hybrid DFT (HSE06) predicts that a Si vacancy containing 3 H atoms close to the interface between Si₂N₂O and the underlying Si(001) (3.5 Å from interface 1 on the Si side) (remark: one site in one model; includes a wider rearrangement of the stack; not checked against measurements) has a binding energy of 3 H atoms with respect to free atoms, positive for bound, Fermi level at the Si conduction-band edge of 9.82 eV.

hybrid DFT (HSE06) gives a Si vacancy containing 3 H atoms close to the interface between Si₃N₄ and the underlying Si(001) (3.8 Å from interface 1 on the Si side) (remark: one site in one model; the defect moves or rebonds away from this site; includes a wider rearrangement of the stack; not checked against measurements) a binding energy of 3 H atoms with respect to free atoms, positive for bound, Fermi level at the Si conduction-band edge of 8.40 eV.

DFT (r2SCAN) gives a Si vacancy with added 3 H near the interface of nitrided SiO2 on 4H-SiC(11-20) (2.2 Å into the 4H-SiC from interface 1) (remark: one site in one model; the defect moves or rebonds away from this site; includes a wider rearrangement of the stack; its depth differs with its charge; not checked against measurements) a total energy gain from adding 3 free H atoms, charge state +2 throughout of 8.33 eV.